DFT results

amorphous Ga-Zn oxide (Ga:Zn = 5:1), O atom (bonded to 3 Ga; 1.63 Å from the defect) at an O vacancy holding two H (charge +2; as one H on metal and a hydroxyl; the missing O was bonded to 3 Ga; nearest metals Ga at 1.6 Å, Ga at 2.6 Å, Ga at 3.0 Å, Ga at 3.3 Å and Ga at 3.3 Å) by LAK on r2SCAN geometries (remark: such values missed their lab check; a learned potential made the glass) => ¹⁷O NMR quadrupolar coupling parameter C_Q 3.11 MHz
amorphous HfO2 surface at a coverage of 6.7 OH per nm², N atom (bonded to 2 C and Al) of intact adsorbed Al(NMe2)3, θ = 0.84 nm⁻² by r2SCAN on r2SCAN+rVV10 geometries (remark: one small patch, and a learned potential made the glass; at best metastable, as a reacted form is lower) => net Bader charge of the nitrogen atom in the ground state -1.47 e, Bader charge of N with the core hole (hole charge included) -1.30 e, increase in the adsorbate's Bader electron population with the core hole (an overestimate of the charge transfer) 0.12
zinc oxide, Ni-for-Zn substitution, charge 0, spin 1, about Cs symmetry, nucleus: O with 4 Zn at 1.97 to 1.98 Å, 3.18 Å from the atom with the most spin by PBEsol on HSE06 geometries (remark: rough, as it's sensitive to the k-mesh) => isotropic ¹⁷O hyperfine constant A_iso 5.96 MHz, ¹⁷O anisotropic HFCC A_aniso (A∥ = A_iso + 2A_aniso) -0.25 MHz
β-silicon nitride (space group P63/m, hexagonal), Al-for-Si substitution neighboring a Si-on-N antisite defect, charge +1, spin 1/2, on the N site with 3 Si at a mean 1.73 Å, about C1 symmetry, nucleus: Al with 3 N at 1.77 to 1.79 Å and 1 Si at 2.49 Å, part of the defect, 2.49 Å from the atom with the most spin by HSE06 hybrid DFT (remark: this charge is never the stable one; the isotropic part lacks core polarization) => aluminum-27 A-tensor principal value closest to zero 10.5 MHz, principal ²⁷Al hyperfine coupling of second-largest magnitude -16.7 MHz, aluminum-27 A-tensor principal value with the largest magnitude -17.1 MHz
Si dangling bond (backed by two Si and one O) with added OH near the interface of HfO2/SiO2 on Si(001), bottom interface Si(001)/SiO2, no. 4, 0.5 Å on the Si side by r2SCAN meta-GGA (remark: one site in one model; the site was built around H, so may be tight; a lower structure may be missing; not checked against measurements) => E_B vs. free OH radical, positive if bound, constant charge 0 5.26 eV, ΔE_b (positive if bound) relative to a free OH radical for E_F = E_VBM(Si) 5.26 eV, energy released on binding a free OH radical, Fermi level at the middle of the Si band gap 5.26 eV, binding energy (positive if bound) relative to a free OH radical, Fermi level at the CBM of Si 5.26 eV
α-germanium selenide, Nb-for-Ge substitution, under the most favourable growth conditions for the dopant, Δμ_Nb = -2.13 eV and Δμ_Ge = 0 eV relative to the elemental phases by r2SCAN+rVV10 with HSE06 band edges (remark: not checked against measurements) => formation energy with the Fermi level at midgap 2.33 eV
gold, vacancy-assisted diffusion of substitutional Re on Au sites, path: the lowest for long-range travel by r2SCAN meta-GGA (remark: the same calculation in PBEsol missed its lab check) => ΔV_m (> 0 if the migration barrier rises under compression) 4.9 Å3, minimum ∂E_m/∂ε_biax over orientations, (111) plane, tensile strain positive -31 meV/%, dE_m/dε for in-plane biaxial strain, (111) plane (ε > 0 in tension, max. over orientations) -20 meV/%, smallest signed change in migration barrier per unit tensile strain over all orientations, uniaxial stress along [100] -67 meV/%, max. dE_m/dε over orientations (uniaxial stress ∥ [100], tensile ε > 0) 29 meV/%
m-zirconia, Nb-for-Zr substitution neighboring a Sr-for-Zr substitution, charge 0, spin 1/2, about C1 symmetry, nucleus: Sr with 7 O at 2.34 to 2.47 Å, part of the defect, 2.38 Å from the atom with the most spin by DD-PBE0 on HSE06 geometries (remark: this charge is never the stable one; the sign means little, as η is near 1) => electric quadrupole coupling constant of strontium-87 -63.9 MHz
Ge4SeS3 (space group P-1), Sn on Se's site, an ordered alloy by r2SCAN+rVV10 (remark: this charge state isn't settled) => nearest-neighbour Sn–Ge distance, charge state +4 2.73 Å, Δr(Sn) from the lattice site, q = +4 1.74 Å, nearest-neighbour Sn–Ge distance, charge state +1 2.71 Å, Δr(Sn) from the lattice site, q = +1 0.41 Å, nearest-neighbour Sn–Ge distance, charge state 0 2.67 Å, Δr(Sn) from the lattice site, q = 0 0.21 Å
hexagonal silicon carbide (space group P63mc, hexagonal), N_i at the 90° Si-core Shockley partial in the basal plane, 4H polytype, Burgers vector 1/3⟨1-100⟩, line along ⟨11-20⟩, glide plane (0001), core structure: glide set, with the double-period reconstruction, one defect per 12.3 Å of line by HSE06 on r2SCAN geometries (remark: not checked against measurements) => ε(0/-1) − E_VBM in the bulk 1.99 eV
the reaction chd* → cyclo[CH2CHCHCHCHCH]* + H* on Ir(111) precovered with 5.8 CO per nm², 1.03 nm² cell, chd: 1,3-cyclohexadiene by harmonic transition-state theory on RPBE//rev-vdW-DF2 (remark: the layer rearranges into a higher form than its reference, and a lower one may exist; may be too fast, as any rise to the separated fragments isn't counted; the reactant is unbound in this method, so this means little) => log10(k_f/s⁻¹) at 200 °C 6.0, log10(k_f/s⁻¹) at 300 °C 7.2, log10(k_f/s⁻¹) at 400 °C 8.1
Al(acac)I2 adsorbed on Al/Cu-terminated η2-CuAl(001) (axes b < c < a), acac: acetylacetonate by RPBE//rev-vdW-DF2 (remark: the same calculation in rev-vdW-DF2 missed its lab check; some starts fell apart, so it may be short-lived) => chemisorption or physisorption energy (negative if bound) -0.40 eV, formation energy referenced to solid Al and gas-phase CH4, H2O, HI and H2 2.12 eV
amorphous In-Ga-Zn oxide (In:Ga:Zn = 3:2:1), O atom (neighbours Zn at 2.05 Å (which has 5 O), Ga at 2.09 Å (5 O), In at 2.23 Å (6 O), In at 2.26 Å (6 O)), defect-free, quenched sample 1, 1 eV broadening, energy scale calibrated to ZnO's measured peak by r2SCAN with a full core hole (remark: such values missed their lab check; a learned potential made the glass) => O K-edge XANES onset energy at σ = 0.25 Mb 531.62 eV, E_centroid (O K-edge XAS, 528–548 eV) 538.38 eV, E_peak (O K-edge XAS, peak 1 of 3) 534.0 eV, O K-edge XAS peak position (peak 2 of 3) 538.0 eV, O K-edge XAS peak energy E_peak (3rd of 3) 545.2 eV
COOH adsorbed on Ru(0001) precovered with 1.3 dmpd per nm², 1.59 nm² cell, dmpd: 2,4-dimethylpentadienyl by rev-vdW-DF2 => minimum adsorbate–surface O–Ru distance 2.17 Å, minimum adsorbate–surface C–Ru distance 2.03 Å, maximum O–C bond distance in the adsorbate 1.35 Å, O–H bond distance in the adsorbate 0.98 Å
OH adsorbed on Mo(110) precovered with 12.5 CO per nm², 1.12 nm² cell by rev-vdW-DF2 (remark: this method missed its lab check on clean surfaces) => ΔE_form (ref. H2O(g) and H2(g)) -0.99 eV, weakening of adsorption relative to the clean surface (positive if weaker) 0.43 eV
gaseous Y(OAc)3, name: tris(acetato)yttrium by r2SCAN-D4//ωB97X-D3(BJ) (remark: not checked against measurements; the ion is at best metastable) => EA_ad -0.11 eV, vertical detachment energy (VDE) of the anion 0.63 eV
uncovered (0001) face of cobalt, N atom (bonded to N, and to Co of the surface) of intact adsorbed N2, θ = 1.19 nm⁻² by RPBE ΔSCF on r2SCAN+rVV10 geometries (remark: not checked against measurements) => N 1s XPS BE shift (ref. N bonded to N in N2 gas, adsorbate-free surface WF added) -4.84 eV
aqueous [Ce(C4H4O6)(OH)(H2O)6] complex, square antiprismatic, doublet, ligand bound by 1 carboxyl O, protonated at alcohol O ×2; ligand, in any protonation state: L-tartrate by B3LYP-D4/C-PCM with 12 explicit outer waters => Ce–O(ligand carboxyl) bond distance (mean) 2.498 Å, mean bond length ⟨Ce–OH⟩ 2.352 Å, mean Ce–O(water) bond distance 2.607 Å, number of H-bonds donated to outer-shell waters 7, number of hydrogen bonds donated to the solute by outer-shell water molecules 8
Nb-doped Cu(100) (one substitutional dopant, site 1.8 Å below the surface) by rev-vdW-DF2 => Nb z-coordinate relative to the top atoms of the clean slab (positive towards vacuum) -1.63 Å, off-centre displacement of the niobium atom 0.12 Å, distance between Nb and the closest Cu atom 2.58 Å, net Bader charge of Nb 0.98 e, maximum atomic displacement d_max in the host 0.18 Å
surface step Al(CH3)3(ads) → Al(CH3)2(ads) + CH3(ads) on Al/Sc-terminated Al3Sc(111) with a preadsorbed N(CH3)2 coverage of 4.3 nm⁻², cell cross-section 1.16 nm^2 by harmonic transition-state theory on r2SCAN+rVV10//rev-vdW-DF2 (remark: the same calculation in rev-vdW-DF2 missed its lab check on clean surfaces' barriers; the saddle has no imaginary mode on a rigid slab; the layer rearranges into a higher form than its reference, and a lower one may exist; the barrier may be too low, as DFT didn't follow the whole path) => log10 of the backward rate constant in site⁻¹ s⁻¹ at 300 °C and unit coverages 1.2, log10 of the unblocked reaction probability per gas-surface encounter at 300 °C (no blocking by the layer) -10.0
WO2Cl2* → WO2Cl* + Cl* on H-precovered, Si-terminated tetragonal WSi2(112) (7.2 H/nm²), cell cross-section 1.24 nm^2 by harmonic transition-state theory on rev-vdW-DF2 (remark: this method missed its lab check on clean surfaces' barriers; the saddle has no imaginary mode on a rigid slab; the layer rearranges into a higher form than its reference, and a lower one may exist; may be too fast, as any rise to the separated fragments isn't counted) => log10 of the unblocked reaction probability per gas-surface encounter at 300 °C (no blocking by the layer) 0.0
the reaction Si3H8* → SiH3SiH2* + SiH3* on Si-terminated Mo3Si(110) precovered with 3.0 CO per nm², 1.35 nm² cell by harmonic transition-state theory on r2SCAN+rVV10//rev-vdW-DF2 (remark: the same calculation in rev-vdW-DF2 missed its lab check on clean surfaces' barriers; it may split as it lands) => log10(k_f/s⁻¹) at 200 °C 7.9, log10(k_f/s⁻¹) at 300 °C 8.8, log10(k_f/s⁻¹) at 400 °C 9.4
bare rutile TiO2(110), ordered monolayer of the thiol C11H25NS (R-SH → RS* + H*, R = 11-aminoundecyl, H* on a surface anion), 2.61 molecules per nm², 1 per cell by rev-vdW-DF2 (remark: this kind of calculation missed its lab check; sensitive to the slab's thickness; such tilts were far too large) => chain tilt angle from the surface normal 64 °
gas-phase abstraction Mo((CH3)3CN)2Cl2 + H → Mo(CH3C(CH2)(CH3)N)((CH3)3CN)Cl2 + H2 by PW6B95-D3(BJ)//ωB97X-D3(BJ) (remark: the same calculation in ωB97M-V missed its lab check on activation energies) => enthalpic barrier at 298 K from infinitely separated reactants along the doublet reaction path 32.6 kJ/mol